First-principles data

Crystal & Symmetry & Case & Functional & Remark & Result \\
\hline
amorphous InGaO_x (In/Ga = 2/1) & - & O atom (neighbours In at 2.12 Å (which has 6 O), In at 2.16 Å (5 O), In at 2.20 Å (7 O), In at 2.27 Å (6 O)), pristine, quenched model 2, 1 eV broadening, energies calibrated against the measured ZnO peak & LAK with a full core hole on r2SCAN geometries & such values missed their lab check; a learned potential made the glass & E_onset (O K-edge, σ = 0.25 Mb) 531.65 eV; centre of gravity of the oxygen K-edge X-ray absorption spectrum over 528–548 eV 538.52 eV; photon energy of the 1st of 3 absorption maxima at the oxygen K edge 533.3 eV; photon energy of O K-edge absorption peak 2 of 3 538.2 eV; position of the 3rd of 3 oxygen K-edge X-ray absorption peaks 545.6 eV \\
Ru(0001) (clean) & - & band of the bend of CH bonded to two C and Co (the 2nd highest in wavenumber of 6 such; one mode per cell) at the reacting site after the step CoCp(CO)2 → Co(C5H5)(CO)* + CO*, cell covering 1.0 square nanometres & PBEsol & not checked against measurements; the product may have lower forms & IR intensity per cell with the field normal to the surface 0.0 km/mol \\
the reaction SiN(CH3)2* + H* → HN(CH3)2* + Si* on Si-terminated HfSi(210) (axes b < c < a) & - & - & harmonic transition-state theory on RPBE//rev-vdW-DF2 & - & log10 of the forward rate constant in s⁻¹ at 200 °C, per site at unit coverages -2.4; log10 of the forward rate constant in s⁻¹ at 300 °C, per site at unit coverages 0.4; log10 of the forward rate constant in s⁻¹ at 400 °C, per site at unit coverages 2.3; log10 of the reverse rate constant in s⁻¹ at 300 °C, per site at unit coverages -2.4 \\
Cd-doped zinc-blende ZnS (16.7% of cations replaced) & - & fully relaxed, single Zn40Cd8S48 SQS & r2SCAN+rVV10 & not checked against measurements & a-axis lattice constant 5.447 angstrom \\
diamond (C) & - & magnesium–germanium complex (Mg_C–Ge_C), charge +1, spin 1/2, about Cs symmetry, nucleus: C with 4 C at 1.52 to 1.55 Å, 2.31 Å from the atom with the most spin, mean of 2 alike & r2SCAN on HSE06 geometries & - & Voronoi atomic spin population ρ 0.033 electrons \\
a-Ta3N5 & - & reaction Ta-N + H2 → Ta-H + H-N of one molecule with one Ta-N bond, representative scissile bond of 2.18 Å, attacked Ta center 6-fold coordinated by N, departing N 3-fold by Ta, angled 92° and 95° from that bond & r2SCAN+rVV10 & barely checked against measurements; a learned potential made the glass; probably about 0.2 eV too low, to judge by coupled cluster on molecules; the search is unsure in glasses with a metal; includes the molecule's move from another atom, where it may react more easily; the attacked bond doesn't fully break & activation barrier ΔE‡ referenced to the molecule's most stable precursor state at the bond 0.59 eV \\
amorphous InGaO_x (In/Ga = 1/5) & - & O atom (bonded to 3 Ga; 3.19 Å from the defect) at an O vacancy holding two H (charge +2; as one H on metal and a hydroxyl; the missing O was bonded to 3 Ga; nearest metals Ga at 1.8 Å, Ga at 2.1 Å, Ga at 2.1 Å, Ga at 3.1 Å and Ga at 3.6 Å) & LAK on r2SCAN geometries & such values missed their lab check; a learned potential made the glass & ¹⁷O quadrupole coupling constant (C_Q) 5.30 MHz \\
HfZrO4 & Pc & Sc on Hf's site next to a vacancy of O, on the O site with 2 Hf + 1 Zr neighbours at a mean 2.11 Å, net spin 1 μB at charge +2 and 0 μB at charge +1 & HSE06 & such values missed their lab check & effective vibrational energy ħΩ of the charge +2 state along the +2/+1 configuration coordinate 32 meV; E(q = +1, R_eq of q = +2) − E(q = +1, R_eq of q = +1) 1.34 eV; Huang–Rhys factor S for relaxation in charge state +1 from the geometry of charge state +2 33; effective vibrational energy ħΩ of the charge +1 state along the +2/+1 configuration coordinate 35 meV; luminescence band width at 0 K for capture of an electron by the defect with charge +2 0.57 eV \\